According to DFT-r2SCAN, Ba2 La1 O6 Ru1 (space group P-1, no. 2) (+1% biaxial strain in the (100) plane) (remark: not the ground state) has a lowest optical phonon at the zone centre (negative if imaginary) of 46.11 cm⁻¹.
According to DFT-PBEsol, Ba1 F1 Na1 S1 (space group P4/nmm, no. 129) (+2.4% uniaxial strain along [001]) has a lowest optical phonon at the zone centre (negative if imaginary) of 68.27 cm⁻¹, a mean electronic relative permittivity of 3.801, a long-wavelength refractive index (mean over directions) of 1.950 and a birefringence (extraordinary less ordinary index) of -0.078.
At the DFT-r2SCAN level, ZnSnF6 (space group R-3) (-1.5% biaxial strain in the (0001) plane) shows a lowest optical phonon at the zone centre (negative if imaginary) of 128.7 cm⁻¹, a mean electronic relative permittivity of 2.278, a long-wavelength refractive index (mean over directions) of 1.509 and a birefringence (extraordinary less ordinary index) of 0.017.
At the DFT-HSE06 level, Mo1 N4 V3 (space group P-6m2, no. 187) shows a lowest optical phonon at the zone centre (negative if imaginary) of 268.1 cm⁻¹.
According to PET-OMAD-S (machine-learned potential), Be2Sn2PAs3 (space group C2) (+3% biaxial strain in the (001) plane, other dimensions held) has a lowest optical phonon at the zone centre (negative if imaginary) of 83.34 cm⁻¹.
According to DFT-HSE06, cubic BaFeO3 (+2.4% biaxial strain in the (111) plane) has a lowest optical phonon at the zone centre (negative if imaginary) of -87.22 cm⁻¹.
At the DFT-r2SCAN level, Cu4 In1 Mn1 (space group F-43m, no. 216) (+2% uniaxial strain along [110]) shows a lowest optical phonon at the zone centre (negative if imaginary) of 84.05 cm⁻¹.
According to DFT-PBEsol, NaPdO6Br (space group P312) has a lowest optical phonon at the zone centre (negative if imaginary) of 151.6 cm⁻¹, a mean electronic relative permittivity of 5.773 and a long-wavelength refractive index (mean over directions) of 2.403.
At the DFT-PBEsol level, KRbMg3GeP4 (space group P2) (+2.4% uniaxial strain along [001]) shows a lowest optical phonon at the zone centre (negative if imaginary) of 48.39 cm⁻¹.
According to DFT-PBEsol, orthorhombic tridymite (SiO2) (space group C222_1, no. 20) has a lowest optical phonon at the zone centre (negative if imaginary) of 40.85 cm⁻¹.
According to MACE-MPA-0 (machine-learned potential), Br4 Li2 Mg1 (space group Cmmm, no. 65) (+0.75% shear strain between [100] and [001]) has a lowest optical phonon at the zone centre (negative if imaginary) of 58.84 cm⁻¹.
According to rVV10, Al4S4TeSe (space group Cm) (-4.5% biaxial strain in the (100) plane, other dimensions held) has a lowest optical phonon at the zone centre (negative if imaginary) of 46.42 cm⁻¹.
According to DFT-r2SCAN, Bi1 La1 O2 Se1 (space group P2_1/m, no. 11) (-3% uniaxial strain along [001]) has a lowest optical phonon at the zone centre (negative if imaginary) of 59.88 cm⁻¹, a mean electronic relative permittivity of 6.497 and a long-wavelength refractive index (mean over directions) of 2.549.
According to DFT-PBEsol, Lu6 P3 Se2 Te1 (space group C2/m, no. 12) has a lowest optical phonon at the zone centre (negative if imaginary) of 71.49 cm⁻¹.
According to DFT-PBEsol, As2 In7 P2 Sb3 (space group R3m, no. 160) (-2.4% uniaxial strain along [0001]) has a lowest optical phonon at the zone centre (negative if imaginary) of 21.18 cm⁻¹.
At the DFT-r2SCAN level, KIrS2 (space group R3m) shows a lowest optical phonon at the zone centre (negative if imaginary) of 106.8 cm⁻¹.
According to r²SCAN+rVV10, ordered Bi2Se0.5Te2.5 (space group R-3m, no. 166) (-0.8% uniaxial strain along [1-100]) has a lowest optical phonon at the zone centre (negative if imaginary) of 14.93 cm⁻¹.
At the DFT-PBEsol level, TiTa2Si2 (space group P4/mbm) shows a lowest optical phonon at the zone centre (negative if imaginary) of 99.08 cm⁻¹, a resistivity from phonons at 300 K (in the basal plane) of 28.55 μΩ cm, a resistivity from phonons at 300 K (along c) of 21.20 μΩ cm, an electron-phonon coupling constant λ of 0.160 and an electrons' mean free path at 300 K of 12.55 nm.
At the DFT-HSE06 level, RbCaSbI6 (space group P312) shows a lowest optical phonon at the zone centre (negative if imaginary) of 17.90 cm⁻¹.
According to DFT-PBEsol, Sn2Ge3C (space group P3m1) (+2.4% biaxial strain in the (10-10) plane, other dimensions held) has a lowest optical phonon at the zone centre (negative if imaginary) of 45.43 cm⁻¹.
At the r²SCAN+D3(BJ) level, S2 Se4 Ti3 (space group P-3m1, no. 164) shows a lowest optical phonon at the zone centre (negative if imaginary) of 26.34 cm⁻¹.
According to DFT-r2SCAN, Cl4 Cs3 Fr3 H2 (space group C2/m, no. 12) has a lowest optical phonon at the zone centre (negative if imaginary) of 24.91 cm⁻¹, a mean electronic relative permittivity of 2.528 and a long-wavelength refractive index (mean over directions) of 1.590.
According to PET-OMAD-S (machine-learned potential), Ag2 Ga1 Zr1 (space group I4/mmm, no. 139) has a lowest optical phonon at the zone centre (negative if imaginary) of 113.4 cm⁻¹.
According to DFT-r2SCAN, K1 Na2 P1 (space group Fm-3m, no. 225) has a lowest optical phonon at the zone centre (negative if imaginary) of 133.6 cm⁻¹.